We ran PBEsol on the (11$\bar{2}$0) facet of niobium subcarbide [No. 164] (4.7 Å film) and found that its surface formation energy is 3.24 J m-2.

We ran PBE on the (001) facet of lutetium mononitride [No. 225] (7.0 Å film) (remark: doubtful: it includes the strain energy of another functional's geometry) and found that its surface formation energy is 1.17 J m-2.

When the (11$\bar{2}$0) facet of MoNaO$_{2}$ [No. 166] (7.1 Å film) is calculated with r²SCAN (remark: doubtful: it includes the strain energy of another functional's geometry), the surface formation energy is 1.25 J m-2.

When the (010) surface of NbWMo [Fmm2] (4.5 Å film) is calculated with PBE (remark: doubtful: it includes the strain energy of another functional's geometry), the surface formation energy is 2.77 J m-2.